{"compound": "VMo3Te4S4", "space_group": "Pm", "method": "r²SCAN+rVV10+SOC", "remark": "doubtful: it includes the strain energy of another functional's geometry", "enthalpy of mixing ΔH_mix from the Pm end members VMo₃Te₈ and VMo₃S₈ [meV per atom]": -17.31}
{"compound": "VMo₃Te₅S₃", "space_group": "#6", "method": "vdW-DF-cx", "remark": "doubtful: it includes the strain energy of another functional's geometry", "enthalpy of mixing ΔH_mix from the Pm end members VMo₃Te₈ and VMo₃S₈ [meV per atom]": 13.16}